formula & case & theory & remark & forward barrier Ea,fwd, referenced to the adsorbed reactant [eV] \\
\hline
CH2CH(ads) → CH2(ads) + CH(ads) on Mo(111) & - & rev-vdW-DF2 & this method missed its lab check & 0.62 \\
reaction Ru(acac)2(CO)* → Ru(acac)(CO)* + acac* on Ru(0001) & acac: acetylacetonate & r2SCAN+rVV10//rev-vdW-DF2 & the same calculation in rev-vdW-DF2 missed its lab check & 0.55 \\
surface reaction SiClN(C(CH3)(NCH(CH3)2))(CH(CH3)2)(ads) → iPr-amd(ads) + SiCl(ads) on NiSi2(111) with Si termination & iPr-amd: N,N'-diisopropylacetamidinate & RPBE//rev-vdW-DF2 & the barrier may be too low, as DFT didn't follow the whole path & 0.61 \\
reaction SiCl2N(CH3)2* → N(CH3)2* + SiCl2* on Si/Ti-terminated C54-TiSi2(131) (axes a < b < c) & - & optB88-vdW//rev-vdW-DF2 & the same calculation in rev-vdW-DF2 missed its lab check & 1.00 \\